Computed values

## monoclinic SrGe3S4 [Pm, monoclinic]
r²SCAN results
constant-volume specific heat capacity at 298 K: 0.429 J/(g K)

## tetragonal AgTbSe2 [I41md, tetragonal], p-type transport
HSE results
S (900 K, doping 1e+18 cm⁻³): 666 uV/K
S (900 K, doping 1e+19 cm⁻³): 468 uV/K
S (900 K, doping 1e+20 cm⁻³): 271 uV/K
S (900 K, doping 1e+21 cm⁻³): 86 uV/K

## tetragonal ordered BeSe0.5S0.5 [P-4m2, tetragonal]
r²SCAN results
mean LO phonon frequency ω_LO: 77 meV

## monoclinic TlCuSeO5H [P21/m, monoclinic]
r²SCAN results
magnetic moment: 0.0 μB/atom

## tetragonal Hf3Ba4O10 [I4/mmm, tetragonal]
r²SCAN results
S11 + S12 at 0 K: 3.17 1/TPa
compliance coefficient S13 (0 K): -0.96 1/TPa
compliance coefficient S33 (0 K): 4.64 1/TPa

## α-Mn2GeO4
r2SCAN+U and HSE06 results
ε(0): 10

## nabimusaite (KCa12Si4O26S2F)
r²SCAN results
rms vibrational amplitude of potassium in the c direction at 298 K: 0.158 Å
u_rms of K perpendicular to c at 298 K: 0.150 Å
rms vibrational amplitude of calcium in the c direction at 298 K: 0.089 Å
u_rms of Ca perpendicular to c at 298 K: 0.077 Å
rms vibrational amplitude of silicon in the c direction at 298 K: 0.074 Å
u_rms of Si perpendicular to c at 298 K: 0.063 Å

## fluorite-type UN2
r2SCAN+SOC results
remark: The undoped crystal's own electrons and holes change the coefficient by 10 μV/K or more up to 10¹⁸ per cm³ at 600 K and up to 10²⁰ at 900 K, and the second set's often at heavier doping and lower temperature too. Those values hang on the gap, and on giving electrons and holes the same relaxation time. r2SCAN usually makes a gap too narrow. HSE06 gives these bands a gap of 1.35 eV
ratio of electrical conductivity to relaxation time at 600 K without doping: 0.031 ×10¹⁸ per Ω m s
ratio of electrical conductivity to relaxation time at 900 K without doping: 0.61 ×10¹⁸ per Ω m s

## orthorhombic Mo2Sr3N6 [Imm2, orthorhombic], CB electrons
r2SCAN+SOC results
S (300 K, doping 1e+18 cm⁻³): -520 uV/K
S (300 K, doping 1e+19 cm⁻³): -322 uV/K
S (300 K, doping 1e+20 cm⁻³): -131 uV/K
S (300 K, doping 1e+21 cm⁻³): -40 uV/K

## YAg3Te3 [R-3]
r2SCAN+rVV10 and r2SCAN results
α_e: 0.533
binding energy of the electron polaron: 9.9 meV
electron effective mass including polaronic renormalisation: 0.22 m₀
Fröhlich coupling constant α for holes: 0.703
stabilisation energy of the hole polaron: 13 meV
m_pol (holes): 0.51 m₀

## hexagonal Ga5O8H [P63mc, hexagonal], p-type transport
HSE06+SOC results
S (900 K, doping 1e+18 cm⁻³): 861 uV/K
S (900 K, doping 1e+19 cm⁻³): 663 uV/K
S (900 K, doping 1e+20 cm⁻³): 465 uV/K
S (900 K, doping 1e+21 cm⁻³): 269 uV/K

## Cu2GaAlS4 [I-42m], holes
HSE06+SOC results
S (900 K, doping 1e+18 cm⁻³): 736 uV/K
S (900 K, doping 1e+19 cm⁻³): 538 uV/K
S (900 K, doping 1e+20 cm⁻³): 343 uV/K
S (900 K, doping 1e+21 cm⁻³): 174 uV/K